First-principles data

Compound & System & Functional & Remark & Result \\
\hline
Si(100)-(2×1), with one H on each dimer atom & etch step (*Si)2(*SiH)SiH + HF(g) → (*Si)2(*SiH)SiF + H2(g) (HF replacing H), 1.18 nm² cell & rev-vdW-DF2//r²SCAN+rVV10 & not checked against measurements & E$_{ads}$ before reaction (negative = bound) -0.19 eV; overall reaction energy, separated reactants to separated products -0.98 eV; reaction energy from the separated reactants to the adsorbed products, before desorption -1.04 eV; energy to desorb the gaseous product 0.05 eV \\
a-SiO$_2$ surface, OH coverage 4.1 nm⁻² & reaction O-H* + Si(nPr)Cl3 → O-Si(nPr)Cl2* + HCl (first ligand exchange), 1.45 nm² simulation cell & r²SCAN+rVV10 & not checked against measurements; one patch of a glass that a learned potential made & E$_{ads}$ before reaction (negative = bound) -0.81 eV; reaction energy ΔE, separated reactants → separated products -0.36 eV; ΔE$_{rxn}$ from the separated reactants to the separated products, at the most favourable site found -0.70 eV; reaction energy from separated reactants to adsorbed products, before desorption -0.71 eV; desorption energy of the volatile product 0.35 eV \\